At the HSE06 hybrid DFT level, SrCaZn2O4 (Pmn21) (remark: doubtful: it includes the strain energy of another functional's geometry) shows a mixing energy relative to SrZnO2 and CaZnO2 in the Pnma structure of 13.00 meV per atom.